At the HSE06-D3(BJ)//r²SCAN+rVV10 level, an inhibitor layer of butylphosphonic acid (bound by BuPO3H2 + OH* → PC4H10O3* + H2O) on Cu native-oxide surrogate, Cu₂O(100) with 5.6 bridging OH per square nanometer (simulation cell cross-section 1.43 nm²) (remark: r2SCAN+rVV10 missed its lab check on layers' densities and losses) shows a reaction energy per added molecule (from 0 to 0.7 per nm²) of -1.17 eV, a reaction energy per added molecule (from 0.7 to 1.4 per nm²) of -1.74 eV, a reaction energy per added molecule (from 1.4 to 2.1 per nm²) of -1.30 eV, a reaction energy per added molecule (from 2.1 to 2.8 per nm²) of -1.61 eV, a reaction energy per added molecule (from 2.8 to 3.5 per nm²) of -1.56 eV and a reaction energy per added molecule (from 3.5 to 4.2 per nm²) of -1.56 eV.

At the LDA level, wurtzite Al₀.₇₅Sc₀.₂₅N co-doped with Zn (8.33% of cation sites) and Zr (8.33% of cation sites) (cell and ions relaxed to zero stress, single Al₂₈Sc₁₂Zr₄Zn₄N₄₈ SQS cell) shows a static permittivity perpendicular to c (at fixed strain) of 10.44 and a static permittivity along c (at fixed strain) of 15.40.

At the r2SCAN level, a N-for-P substitution in zinc-blende GaP (charge 0, Td symmetry, atom: the defect's N, with 4 Ga as neighbours) shows an on-site force constant (stiffest axis, with all other atoms held) of 11.1 eV/Å², an on-site force constant (middle axis, with all other atoms held) of 11.1 eV/Å² and an on-site force constant (softest axis, with all other atoms held) of 11.0 eV/Å².

At the ωB97X-D3(BJ) level, gaseous BiCl3⁻ (doublet, anion of: bismuth trichloride) shows a shortest Bi-Cl distance (center to ligand) of 2.486 Å, a longest Bi-Cl distance (center to ligand) of 2.662 Å, a smallest Cl-Bi-Cl angle of 100 degrees and a largest Cl-Bi-Cl angle of 160 degrees.

At the rev-vdW-DF2 on r²SCAN+rVV10 geometries level, one Ag atom on free-standing pristine graphene, at 2% biaxial tension (remark: not checked against measurements) shows a barrier to pass through the sheet from where it lands of 10.70 eV.

According to r2SCAN, a Cd-for-Hf substitution in monoclinic HfO₂ (P2₁/c) (spin magnetic moments of 1 and 0 μB in charge states -1 and -2, respectively) (remark: one charge is never the lowest (negative U); the host also self-traps holes; such energies were too low in their lab check) has a vertical photoionization energy (hole release from charge -1) of 1.35 eV.

At the RPBE on rescaled rev-vdW-DF2 geometries level, a single Si-for-Al substitution in the terminating Al plane of Al₃Ti(110) (remark: the same calculation in rev-vdW-DF2 missed its lab check on pure metals) shows a substitution energy (Si taken from solid Si, Al returned to solid Al) of -0.29 eV and a segregation energy (from the like site 5.4 Å deep, negative if this site is favored) of -0.16 eV.

According to LC-ωPBE-D3(BJ)/SMD//B3LYP-D4 with no outer waters, the aqueous equilibrium [B(OH)4]⁻ + C3H4O4 ⇌ [B(C3H2O4)(OH)2]⁻ + 2 H2O (ligand, in any protonation state: malonate) (remark: not checked against measurements, and ωB97M-V/SMD's mean absolute error on binding constants is 8.1 log units) has a log10 of the equilibrium constant at 25 °C of 12.4.

According to one-shot HSE06 on r²SCAN+rVV10 orbitals and geometries, a slab model of the orthorhombic Pca21 Hf₀.₅Zr₀.₅O₂ (011) surface (free-standing, 8 cation layers) (P ∥ c, alternating Hf/Zr planes, 3 NH₃(ads)/37 Å² on each face) (remark: not checked against measurements; some molecules are loosely bound and turn easily; sensitive to the arrangement of H; the k-mesh can miss a band edge) has an electron affinity (from the bulk band edge, polarization's positive face) of -0.22 eV and an electron affinity (from the bulk band edge, polarization's negative face) of 0.71 eV.

According to r2SCAN, Ta (Im-3m) ([100] tensile deformation with full transverse and shear relaxation) has a Young's modulus (at small strain) of 139 GPa.

At the ωB97M-V//ωB97X-D3(BJ) level, the gas-phase dissociative electron attachment e⁻ + Mo(iPrCp)H2 → Mo(iPrCp)H⁻ + H (remark: not checked against measurements; a ground state's spin is unsure) shows a thermochemical threshold energy at 0 K of 2.01 eV.

At the RPBE//rev-vdW-DF2 level, Ti(C₂H₄)F₃ adsorbed on the Al-terminated (110) surface of γ-TiAl (remark: the same calculation in rev-vdW-DF2 missed its lab check) shows a formation energy (against Ti(s), CH4(g), HF(g) and H2(g)) of -3.09 eV.

According to HSE06 on r²SCAN+rVV10 geometries, wurtzite GaN doped with 4.17% B on the cation sites (film orientation (0001), +3% biaxial strain, Ga₄₆B₂N₄₈ simulation cell, one quasi-random structure) (remark: this method missed its lab check) has a theoretical band gap (counting any defect levels) of 2.98 eV.

According to r²SCAN-D4//ωB97X-D3(BJ), the gas-phase dissociative electron attachment e⁻ + SeHEt → SeH⁻ + C2H5 (remark: not checked against measurements) has a thermochemical threshold energy at 0 K of 0.31 eV.

According to r²SCAN-D4//ωB97X-D3(BJ), the gas-phase ion-pair dissociation e⁻ + C₂F₅Br → C₂F₅⁺ + Br⁻ + e⁻ (parent molecule: bromopentafluoroethane) (remark: not checked against measurements) has a thermochemical threshold energy at 0 K of 8.81 eV.

According to ωB97X-D3(BJ), gaseous Mo(CO)4(N2)⁺ (doublet, cation of: tetracarbonyl(dinitrogen)molybdenum) has a highest Hirshfeld spin population on one carbonyl ligand of 0.09 and a Hirshfeld spin population on the dinitrogen ligand of 0.04.